When a freestanding (11-20)-oriented film of wurtzite GaN (P63mc, 10 cation layers thick) (before adsorption) is calculated with one-shot HSE06 on r2SCAN+rVV10 orbitals and geometries (remark: this method missed its lab check; the k-mesh can miss a band edge), the ionisation energy (from the bulk band edge, mean of both faces) is 6.62 eV.
When a Zn atom (bonded to 4 O at 1.90 to 2.24 Å) in amorphous indium gallium zinc oxide with an atomic ratio of In:Ga:Zn = 1:1:2 (defect-free, melt-quenched sample 1) is calculated with r²SCAN (remark: such values missed their lab check; a learned potential made the glass), the quadrupole coupling C_Q of ⁶⁷Zn is 31.8 MHz and the field-gradient asymmetry η is 0.28.
When the encounter complex for gas-phase formation of Al(N(CH3)2)Cl2 and SiH3Cl from AlCl3 and SiH3N(CH3)2 by ligand exchange (singlet state) is calculated with ωB97X-D3(BJ), the Al-Cl distance (bond that the reaction breaks) is 2.12 Å, the Al-Cl Mayer bond order (bond that the reaction breaks) is 1.10, the Si-N distance (bond that the reaction breaks) is 1.81 Å, the Si-N Mayer bond order (bond that the reaction breaks) is 0.85, the Al-N distance (bond that the reaction forms) is 1.98 Å and the Al-N Mayer bond order (bond that the reaction forms) is 0.62.
We ran r2SCAN+rVV10 on the band of the torsion of OH bonded to Mo (one mode per cell) at the reacting site after the step O-MoCl4* + H2O → O-MoCl3(OH)* + HCl (earlier: MoCl5 binds at O-H and loses Cl as HCl) on Q³ α-cristobalite SiO2(101) surface (4.9 SiOH nm⁻²) (1.6 nm² supercell) (remark: the product may have lower forms; less sure, as it couples to atoms that were held) and found that its share of the named motion in the band is 62 %.